DFT results

InGaZnO4 in a low-density amorphous state at 4.75 g/cm³, Zn atom (bonded to 4 O; 3.40 Å from the defect) at an O vacancy holding one H (charge -1; as H on metal; the missing O was bonded to 1 In and 3 Zn; nearest metals Zn at 1.7 Å, In at 2.0 Å, Zn at 2.3 Å, Zn at 3.1 Å and Zn at 3.2 Å) by r²SCAN (remark: not checked against measurements; a learned potential made the glass; it may ionize in a larger cell; metals trap two of the electrons, and in HSE06 such forms are almost never as stable as charge +1; without the cell's charged background, about 0.2 eV higher per unit of positive charge; with the core hole its sign may differ) → initial-state Zn 1s core-level shift (CLS) from the mean Zn binding energy in the defect-free film 0.23 eV, initial-state ΔBE(Zn 1s) vs. the same atom without the defect 0.43 eV